DFT results

formula, space group, case, method, result
Rh3Ni4, I4/mmm, -, PBEsol+DMFT, largest lasting moment of a d shell in the paramagnet 0.287 μB; largest instantaneous moment of a d shell 1.304 μB; mass enhancement of the quasiparticles 1.735
Ti9Ge2Te16, R3m, dopants far apart, r²SCAN+rVV10, density of states within about 0.4 eV of the Fermi level 0.484 states/eV per atom; interaction energy of the pair (negative for attraction) 0.143 eV
Au3Zn13, Amm2, "neutral antisite zinc on the gold sublattice (next to 1 Au and 11 Zn), 32-atom host supercell", HSE, density of states within about 0.4 eV of the Fermi level 0.261 states/eV per atom
V2TaNb2C5, C2/m, -, SG4, density of states within about 0.2 eV of the Fermi level 0.360 states/eV per atom